Simulation summary

Calculations on monoclinic CoIrPt₄ (space group C2/m) with AM05 (remark: doubtful: it includes the strain energy of another functional's geometry) yield an energy relative to the composition-weighted average of IrPt₂ and CoPt₂ in their Immm forms of -8.827 meV per atom.